Simulation summary

transition-state theory on RPBE//r2SCAN+rVV10 run on Si(110), with one H on each top Si atom, etch step H2O2(g) → H2O (near the surface, with no covalent bond to it) + O (on the site's own Si and its neighbour H), with the surface's Si-H (the named bond) parted (the first reaction of H2O2 near the Si-H end group's bond of (*Si)(*SiH)2SiH), 1.25 nm² cell (remark: r2SCAN+rVV10 missed its lab check on barriers; another bond may react more easily) finished: log10 of the rate of crossing the barrier in s⁻¹ (from the gas at 1 Torr, per free site, 25 °C) = -11.4, log10 of the rate of crossing the barrier in s⁻¹ (from the gas at 1 Torr, per free site, 250 °C) = -5.1, log10 of the rate of crossing the barrier in s⁻¹ (from the gas at 1 Torr, per free site, 600 °C) = -1.5
transition-state theory on rev-vdW-DF2//r2SCAN+rVV10 run on amorphous SiO2 with 4.1 × 10¹⁴ F atoms/cm², etch step (*O)SiF3 + HF(g) → *OH + SiF4(g) (HF breaking the last Si-O back bond; once the site has reacted with 2 HF), at the silicon atom originally bound to fluorine at 1.56, 1.57 and 1.57 Å and to oxygen at 1.60 Å, with the 1.60 Å bond being cleaved, 1.45 nm² slab model (remark: r2SCAN+rVV10 missed its lab check on barriers; one patch of a glass that a learned potential made; one site of one small amorphous model; the surface is metastable, as it has a lower form) finished: log10 of the rate of crossing the barrier in s⁻¹ (from the gas at 1 Torr, per free site, 25 °C) = -9.1, log10 of the rate of crossing the barrier in s⁻¹ (from the gas at 1 Torr, per free site, 250 °C) = -4.4, log10 of the rate of crossing the barrier in s⁻¹ (from the gas at 1 Torr, per free site, 600 °C) = -1.7, log10 of the rate constant of crossing the barrier in s⁻¹ (from the adsorbed state, 25 °C) = -5.1, log10 of the rate constant of crossing the barrier in s⁻¹ (from the adsorbed state, 250 °C) = 2.0, log10 of the rate constant of crossing the barrier in s⁻¹ (from the adsorbed state, 600 °C) = 5.7
transition-state theory on HSE06-D3(BJ)//r2SCAN+rVV10 run on Ge(100)-(2×1), with one F on each dimer atom, etch step (*Ge)2(*GeF)GeF + HCl(g) → (*Ge)2GeClF + *GeHF (HCl breaking the Ge-Ge dimer bond), 1.28 nm² cell (remark: r2SCAN+rVV10 missed its lab check on barriers) finished: log10 of the rate of crossing the barrier in s⁻¹ (from the gas at 1 Torr, per free site, 25 °C) = -11.5, log10 of the rate of crossing the barrier in s⁻¹ (from the gas at 1 Torr, per free site, 250 °C) = -5.1, log10 of the rate of crossing the barrier in s⁻¹ (from the gas at 1 Torr, per free site, 600 °C) = -1.6, log10 of the rate constant of crossing the barrier in s⁻¹ (from the adsorbed state, 25 °C) = -5.9, log10 of the rate constant of crossing the barrier in s⁻¹ (from the adsorbed state, 250 °C) = 2.1, log10 of the rate constant of crossing the barrier in s⁻¹ (from the adsorbed state, 600 °C) = 6.4
transition-state theory on HSE06-D3(BJ)//r2SCAN+rVV10 with a ωB97M-V cluster correction run on (0001)-oriented β-Si3N4 covered by NH2 and NH species at respective areal densities of 6.0 and 6.0 per nm², etch step (*N)2(*NH)Si(SH) + HCl(g) → (*N)2(*NH)SiCl + H2S(g) (HCl replacing SH), lateral cell size: 1.50 nm² (remark: r2SCAN+rVV10 missed its lab check on barriers; a higher saddle may lie on the way; a lower path may exist; the saddle may be that of another motion) finished: log10 of the rate of crossing the barrier in s⁻¹ (from the gas at 1 Torr, per free site, 250 °C) = -10.5, log10 of the rate of crossing the barrier in s⁻¹ (from the gas at 1 Torr, per free site, 600 °C) = -4.8